DFT results

Formula; Symmetry; Case; Functional; Substitution energy [eV]
NaAlTe2; Amm2; As substituting for Te (4-fold site), 1 in 18; PBE+D3(BJ); 0.5
AuCu3-type lanthanum tristannide; -; substitutional strontium on the lanthanum site, 1 in 8; DFT-r2SCAN; 0.9
CrNiAs; P-62m; Si substituting for As (next to 3 Cr and 6 Ni), 1 in 9; DFT-PBE; -0.5
InSbSeTe2; R3m; As substituting for Te (6-fold site), 1 in 14; PET-OMat-S+D3(BJ) (machine-learned potential); 0.8